[DFT (r2SCAN)] Mg2Cd2HgTe5 (space group #160): lowest Γ-point phonon frequency excluding acoustic modes (imaginary reported as negative) = 18.60 cm⁻¹
[DFT (r2SCAN)] SrGeCl6 (space group Fm-3m): electron band mass = 0.51 m_0
[DFT (LDA)] RbMg4P2As (space group #123), uniaxial strain ∥ [100]: +3.6%: volume per atom = 24.2 Å³ per atom
[AM05] BaAcGaO4 (space group I4mm): calculated band gap = 3.02 eV